wolframite-type ScTaO4 (space group P2/c) by r²SCAN -> ε_s 22.2
As2O8Ra3 (space group R-3m, #166) by r²SCAN -> ε_s 16.1
Y3Ta7O22 (space group P321) by HSE06 -> ε_s 27.2
AlGaGd2O6 (space group P21/c, #14) by HSE06 -> ε_s 19.0
La2MgZrO6 (space group P21/c) by HSE06 -> ε_s 26.8
GeO8Zr3 (space group I-42m, #121) by r²SCAN -> ε_s 23.0
Sr7Mg5Si8O28 (space group P1) by r²SCAN -> ε_s 8.3
Y2ZrO5 (space group Cmcm) by r²SCAN -> ε_s 12.2
perovskite yttrium scandate by r²SCAN -> ε_s 26.3; vs experimental value: YScO3 (amorphous): static permittivity 17 (film)
CeHfO16Th6 (space group F-43m, #216) by r²SCAN -> ε_s 26.1
AlF12Rb3Sc2 (space group P-1, #2) by r²SCAN -> ε_s 5.9
Mg2O6TaY (space group Pc, #7) by r²SCAN -> ε_s 25.6